Compound & System & Theory & Remark & Result \\
\hline
O vacancy decorated with 2 H atoms near the amorphous HfO2/amorphous SiO2 interface & 2.7 Å into the amorphous HfO2 from interface 1 & HSE06 & one site in one model; the passivant doesn't stay bonded at the defect; this method missed its lab check & isotropic Hf-177 hyperfine coupling of the atom with the most spin (charge state +3) 163.4 MHz \\
O-deficient site (V_O) with added H close to the a-HfO2/a-Al2O3 interface & 0.1 Å into the amorphous Al2O3 from interface 1 & HSE06 & one site in one model; the passivant doesn't stay bonded at the defect; this method missed its lab check & isotropic Hf-177 hyperfine coupling of the atom with the most spin (charge state +2) 98.0 MHz \\